{"formula": "C₆H₈N₂O₂S", "sg": "P1̄", "xc": "r²SCAN+rVV10", "formation energy per atom [eV atom⁻¹]": -0.31}
{"formula": "Ag₃AlLa₂Zn₄", "sg": "P4̄m2", "xc": "DFT-r2SCAN", "remark": "metallic, and in good metals electrons carry most of the heat", "ratio of bulk to shear moduli (K/G)": 5.07, "longitudinal wave velocity [km/s]": 3.69, "shear sound velocity [km/s]": 1.46, "average elastic wave velocity vm [km/s]": 1.65, "Debye temperature TD [K]": 179, "κ_min [W/mK]": 0.49}
{"formula": "C₁₄H₁₉NO₅S", "sg": "P2₁", "xc": "r²SCAN+rVV10", "formation energy per atom [eV atom⁻¹]": -0.30}
{"formula": "As₄Ba₂Ga₂Mg", "sg": "C2/m", "xc": "r²SCAN+rVV10", "single-crystal elastic constant C11 [GPa]": 71.4, "single-crystal elastic constant C12 [GPa]": 21.9, "single-crystal elastic constant C13 [GPa]": 30.4, "single-crystal elastic constant C22 [GPa]": 117, "single-crystal elastic constant C23 [GPa]": 29.4, "single-crystal elastic constant C33 [GPa]": 101}
{"formula": "Ni₃Pd₅", "sg": "P4/mmm", "xc": "DFT-r2SCAN", "Ni-3d N(EF) per eV per Ni atom": 1.47, "Pd-4d N(EF) per eV per Pd atom": 0.58}
{"formula": "CuIr₉V₂", "sg": "P4/mmm", "xc": "DFT-r2SCAN", "average V Bader charge [e]": 1.42, "average Ir Bader charge [e]": -0.36, "average Cu Bader charge [e]": 0.40}
{"formula": "AgF₉Rb₃Zn₂", "sg": "P3̄m1", "xc": "DFT-r2SCAN", "TMF [K]": 232, "Curie–Weiss θ [K]": 232, "magnon bandwidth W [meV]": 185}
{"formula": "CoF₆Fr₂Tl", "sg": "Immm", "xc": "r²SCAN+U", "avg. Bader vol. (Fr) [Å3]": 37.4, "avg. Bader vol. (Tl) [Å3]": 26.5, "avg. Bader vol. (Co) [Å3]": 7.2, "avg. Bader vol. (F) [Å3]": 14.9}
{"formula": "AsNa₂O₄Rb", "sg": "I4̄2m", "xc": "DFT-r2SCAN", "shortest As–O distance [angstrom]": 1.70, "shortest Na–O distance [angstrom]": 2.32, "shortest Rb–O distance [angstrom]": 2.87}
{"formula": "Al₉MgSc₂", "sg": "P4/mmm", "xc": "DFT-r2SCAN", "Sc-3d N(EF) per eV per Sc atom": 0.60, "Al-3p N(EF) per eV per Al atom": 0.24}
{"formula": "magnesium bromide chloride", "sg": "C2/m", "xc": "DFT-HSE06", "calculated Eg^dir [eV]": 6.05, "calculated band gap with SOC [eV]": 5.88, "calculated minimum vertical band gap in the presence of SOC [eV]": 5.88}
{"formula": "Ba₄NiO₈Sb", "sg": "Cmmm", "xc": "DFT-HSE06", "calculated Eg^dir [eV]": 2.08, "calculated band gap with SOC [eV]": 2.04}
{"formula": "C₁₄H₁₉N₂O₂", "sg": "Cc", "xc": "r²SCAN+rVV10", "atomic volume [Å³ per atom]": 8.7}
{"formula": "B₂CsNbO₆", "sg": "Pmn2₁", "xc": "DFT-HSE06", "calculated band gap [eV]": 4.82}
{"formula": "Au₈Cu₂Ge", "sg": "Immm", "xc": "DFT-r2SCAN", "Cu-3d N(EF) per eV per Cu atom": 0.12, "Au-5d N(EF) per eV per Au atom": 0.11, "Ge-4s N(EF) per eV per Ge atom": 0.067, "Ge-4p N(EF) per eV per Ge atom": 0.66}
{"formula": "radon tetrafluoride", "sg": "P2₁/c", "xc": "r²SCAN+rVV10", "electron DOS mass mde [mₑ]": 5.2, "electron effective density of states (Nc) at 300 K [cm⁻³]": 3e+20, "CB1–CB2 separation [eV]": 0.00, "mh* [mₑ]": 2.4, "valence band DOS mass [mₑ]": 5.1, "Nv at 300 K [cm⁻³]": 2.9e+20}